DFT results

Calculations on H2O adsorbed on a full inhibitor layer of butanal (bound by butanal → C4H7O* + ½ H2; 4.0 per nm²) on bare W(110) (1.48 nm² cell, gas at 10 Pa) with transition-state theory on r2SCAN+rVV10 (remark: this method missed its lab check on layers' densities and losses) yield a log10 of the equilibrium fractional coverage by the intact molecule, ignoring reactions (250 °C) of -5.6. Calculations on the etch step (*O)2Si(OH)2 + H2O(g) + NH3(g) → (*O)Si(OH)3 + *OH + NH3(g) (H2O breaking the Si-O back bond, with NH3 as the proton's relay; once the site has reacted with 1 H2O) on amorphous SiO2 with 4.1 OH per nm² (at the Si that starts bonded to O at 1.61, O at 1.63, O at 1.63 and O at 1.63 Å, whose 1.63 Å bond breaks, 1.45 nm² cell) with transition-state theory on r2SCAN+rVV10 (remark: this method missed its lab check on barriers; a higher saddle may lie on the way; one patch of a glass that a learned potential made; one site of one small amorphous model; the products lie above the transition state; the surface is metastable, as it has a lower form) yield a log10 of the rate constant of crossing the barrier in s⁻¹ (from the adsorbed state, 25 °C) of -6.0, a log10 of the rate constant of crossing the barrier in s⁻¹ (from the adsorbed state, 250 °C) of 1.8 and a log10 of the rate constant of crossing the barrier in s⁻¹ (from the adsorbed state, 600 °C) of 5.9. With PBE0-D3(BJ), we obtain for gaseous WMeCl5 a dipole moment of 1.64 D, a HOMO energy of -8.19 eV, a calculated HOMO-LUMO gap of 3.46 eV, a zero-point energy of 113.0 kJ/mol, a standard entropy at 298 K of 448 J/(mol K) and a harmonic wavenumber of the strongest infrared band of 381 cm-1. Calculations on the reaction O-H* + O-WF5* → (O)2WF4* + HF (later ligand exchange; following O-H* + WF6 → O-WF5* + HF; the grafted W is bonded to one O of the surface) on hydroxylated α-Al2O3 substrate, (0001) face, bridging OH site density 15.3 nm⁻² (1.37 nm² cell) with ωB97M-V//r2SCAN+rVV10 (remark: r2SCAN+rVV10 missed its lab check on barriers) yield an activation barrier of 1.35 eV and a reverse barrier (from the adsorbed products) of 1.67 eV.